First-principles data

SrZnBiH (strontium zinc bismuth hydride) in #156
functional: HSE06
total magnetic moment per atom: 0.00 μ_B/atom

K₂Cu₂TiS₄ (potassium copper titanium sulfide) in #132
functional: r2SCAN+rVV10
total magnetic moment per atom: 0.00 μ_B/atom

NbCoSn half-Heusler
functional: r²SCAN
total magnetic moment per atom: 0.00 μ_B/atom

K₂TaSbO₆ in #225
functional: HSE06
total magnetic moment per atom: 0.00 μ_B/atom

Y3ON in C2/m
functional: r²SCAN
total magnetic moment per atom: 0.00 μ_B/atom

ordered W₀.₇₅Mo₀.₂₅Te₂ in #194
functional: r2SCAN+rVV10
total magnetic moment per atom: 0.00 μ_B/atom

Cu₂CdZnTe₄ (copper cadmium zinc telluride) in #31
functional: r²SCAN
total magnetic moment per atom: 0.00 μ_B/atom

KMgAlAs₂ (potassium magnesium aluminum arsenide) in #66
functional: HSE06
total magnetic moment per atom: 0.00 μ_B/atom

V₄N₃ (vanadium nitride) in #139
functional: r²SCAN
total magnetic moment per atom: 0.00 μ_B/atom

Ag₂SiTe₂Se in #36
functional: r2SCAN+rVV10
total magnetic moment per atom: 0.00 μ_B/atom

MgTcGaAl₃ intermetallic in #182
functional: r²SCAN
total magnetic moment per atom: 0.00 μ_B/atom

Sc₃TiN₄ (scandium titanium nitride) in #221
functional: r²SCAN
total magnetic moment per atom: 0.00 μ_B/atom